{"compound": "MgCuZn2", "space_group": "Cmmm", "method": "DFT-PBEsol", "remark": "doubtful: it relaxed to a cell whose proportions differ from the given one's by over 8%", "bulk modulus B [GPa]": 84}